Simulation summary

With r2SCAN+rVV10, we obtain for the reaction N-H* + MoO2Cl2 → N-MoO2Cl* + HCl at a full inhibitor layer of acetylacetone (enol) (bound by Hacac + NH2* → C5H7O2* + NH3; 3.4 per nm²), less one molecule per cell, on amorphous Si₃N₄, surface groups: 4.3 NH₂/nm² + 4.3 NH/nm² (1.16 nm² surface unit cell) (remark: one patch of a glass that a learned potential made; the slab has a lower form) a q_Bader of the reacting N atom at the transition state of -1.63 e, a q_Bader of the reacting H atom at the transition state of 0.43 e, a q_Bader of the reacting Mo atom at the transition state of 2.54 e and a q_Bader of the reacting Cl atom at the transition state of -0.60 e.
With r2SCAN+rVV10, we obtain for the reaction [C6H6N]* + AlMe2(OiPr) → Me* + [C6H6N]AlMe(OiPr) (AlMe2(OiPr) = isopropoxodimethylaluminium) at a full inhibitor layer of aniline (bound by aniline + OH* → C6H6N* + H2O; 4.5 per nm²) on a-Al₂O₃ (7.2 OH/nm²) (1.11 nm² surface unit cell) (remark: an unconfirmed saddle; one patch of a glass that a learned potential made; the slab has a lower form) a q_Bader of the reacting N atom at the transition state of -1.54 e and a q_Bader of the reacting C atom at the transition state of -0.78 e.
With r2SCAN+rVV10, we obtain for the reaction Mo(NtBu)2(NMe2)2 → Mo(NtBu)(NMe2)2* + NtBu* (Mo(NtBu)2(NMe2)2 = bis(tert-butylimido)bis(dimethylamido)molybdenum) at a full inhibitor layer of (dimethylamino)trimethylsilane (bound by SiMe3(NMe2) → SiC5H14N* + ½ H2; 2.0 per nm²), less one molecule per cell, on bare Mo(110) (1.54 nm² cell) (remark: the inhibitors move aside, over an unknown barrier) a q_Bader of the reacting N atom at the transition state of -1.32 e.
With r2SCAN+rVV10, we obtain for the reaction Mo(MeCp)(CO)2(NO) → Mo(MeCp)(CO)(NO)* + CO (Mo(MeCp)(CO)2(NO) = dicarbonyl(methylcyclopentadienyl)(nitrosyl)molybdenum) on AlN(0001) with 0.75 ML NH₂ + 0.25 ML NH₃ on the surface Al atoms (1.00 nm² surface unit cell) (remark: the polar slab has an unscreened field) a q_Bader of the reacting N atom at the transition state of -1.54 e, a q_Bader of the reacting Mo atom at the transition state of 1.50 e and a q_Bader of the reacting C atom at the transition state of 1.05 e.
With r2SCAN+rVV10, we obtain for the reaction N-H* + HfCl4 → N-HfCl3* + HCl (first ligand exchange) on aminated monoclinic HfO2(001), with 3.8 bridging NH2 and 3.8 bridging OH per nm² (surface cell area 1.06 nm²) (remark: other bonds change too) a Bader charge of reacting N (TS) of -1.53 e, a Bader charge of reacting H (TS) of 0.37 e, a Bader charge of reacting Hf (TS) of 2.50 e and a Bader charge of reacting Cl (TS) of -0.41 e.
Calculations on the reaction NMe2* → NMe* + CH3* (ligand's decomposition on a metal; following HNMe2 → NMe2* + H) on clean Ru(0001) (surface cell area 1.01 nm²) with r2SCAN+rVV10 yield a Bader charge of reacting N (TS) of -0.94 e and a Bader charge of reacting C (TS) of -0.09 e.
With r2SCAN+rVV10, we obtain for the reaction [C6H4N3]H* + HfCl4 → [C6H4N3]HfCl3* + HCl at a full inhibitor layer of benzotriazole (bound by benzotriazole → C6H5N3*; 2.0 per nm²) on clean W(110) (1.48 nm² surface unit cell) (remark: an unconfirmed saddle) a q_Bader of the reacting N atom at the transition state of -1.38 e, a q_Bader of the reacting H atom at the transition state of 0.43 e, a q_Bader of the reacting Hf atom at the transition state of 2.21 e and a q_Bader of the reacting Cl atom at the transition state of -0.61 e.
With r2SCAN+rVV10, we obtain for the etch step (*NH)2(*O)SiF + HCl(g) → (*NH)(*O)SiClF···*NH2 (HCl adding across the Si-N back bond; NH in place of two of the site's O neighbours) on hydroxylated α-cristobalite SiO₂(101) surface with a single-silanol density of 4.9 OH/nm² (surface unit cell of 1.63 nm²) (remark: the saddle covers only part of the step) a q_Bader(N, reacting atom) at the TS of -1.71 e, a q_Bader(Si, reacting atom) at the TS of 3.26 e, a q_Bader(Cl, reacting atom) at the TS of -0.74 e and a q_Bader(H, reacting atom) at the TS of 0.46 e.
With r2SCAN+rVV10, we obtain for the etch step NF3(g) → F (on 2 Cu) + NF2 (on 3 Cu) (NF3 breaking its N-F bond) on clean Cu(100) (surface unit cell of 1.01 nm²) a q_Bader(N, reacting atom) at the TS of 0.69 e and a q_Bader(F, reacting atom) at the TS of -0.37 e.
Calculations on the reaction InCH3(g) + NH2* → NH(InH(CH3))* (insertion in a surface bond) at a surface Ga atom on GaN(0001) with H background coverage around the reaction site (three out of four top-layer atoms carry H, as does an Ga next to the site, 1.05 nm² simulation cell) with r2SCAN+rVV10 (remark: the surface rearranged as it relaxed) yield a Bader charge of reacting N (TS) of -1.37 e, a Bader charge of reacting H (TS) of -0.11 e and a Bader charge of reacting In (TS) of 1.26 e.
With r2SCAN+rVV10, we obtain for the reaction O-Zr(C5H5)(NMe2)2* + H2O → O-Zr(C5H5)(NMe2)(OH)* + HNMe2 (co-reactant's ligand exchange; following O-H* + ZrCp(NMe2)3 → O-Zr(C5H5)(NMe2)2* + HNMe2; the grafted Zr is bonded to two O of the surface) on hydroxylated monoclinic ZrO2(-111), with 4.5 bridging OH per nm² (1.33 nm² cell) a Bader charge of reacting N (TS) of -1.23 e, a Bader charge of reacting O (TS) of -1.27 e and a Bader charge of reacting H (TS) of 0.57 e.
With r2SCAN+rVV10, we obtain for the reaction butanal → C4H8O* (in which its C bonds to the surface's N) on clean TiN(100) (1.16 nm² surface unit cell) a q_Bader of the reacting N atom at the transition state of -1.65 e, a q_Bader of the reacting C atom at the transition state of 0.94 e, a q_Bader of the reacting O atom at the transition state of -1.25 e and a q_Bader of the reacting H atom at the transition state of -0.07 e.
With r2SCAN+rVV10, we obtain for the etch step NF3(g) → F (on 1 Pt) + NF2 (on 1 Pt) (NF3 breaking its N-F bond) on clean Pt(111) (surface unit cell of 1.07 nm²) (remark: its electronic state is in doubt) a q_Bader(N, reacting atom) at the TS of 0.65 e and a q_Bader(F, reacting atom) at the TS of -0.39 e.
With r2SCAN+rVV10, we obtain for the reaction N2H4 → NHNH2* + H* (dissociative adsorption) on clean Ir(111) (surface cell area 1.02 nm²) a Bader charge of reacting N (TS) of -0.66 e and a Bader charge of reacting H (TS) of 0.19 e.
Calculations on the reaction H(g) + NH2* → NH* + H2(g) (abstraction by a radical) at a surface Si atom on otherwise H-covered 4H-SiC(11-20) (a neighbouring C bears H, 1.07 nm² cell) with r2SCAN+rVV10 yield a Bader charge of reacting N (TS) of -1.30 e.
Calculations on the reaction Mg(C5H5)2(g) + H* → MgC5H5* + C5H6(g) (exchange with a surface group; the molecule's C atom bonds to the surface group's H atom, and the rest of the molecule stays on the surface) at a surface N adatom on H-covered 2×2 InN(0001) with adsorbed N adatoms (surface cell area 1.30 nm²) with r2SCAN+rVV10 (remark: the saddle covers only a later part of the step) yield a Bader charge of reacting N (TS) of -1.64 e, a Bader charge of reacting H (TS) of 0.25 e and a Bader charge of reacting Mg (TS) of 1.70 e.